compound  method  remark  reaction barrier measured from the adsorbed reactant [eV]
the reaction cyclo[C(CH)CH(O)CHCCCH]* → CHCCHCCCHCHO* on Ru(10-11)  r2SCAN+rVV10//rev-vdW-DF2  the same calculation in rev-vdW-DF2 missed its lab check  1.00
dissociation of adsorbed cyclo[C(CCH)CHCH(O)CHCHCH] into cyclo[C(CC)CHCH(O)CHCHCH]* and H* on Mo(111)  rev-vdW-DF2  this method missed its lab check  0.36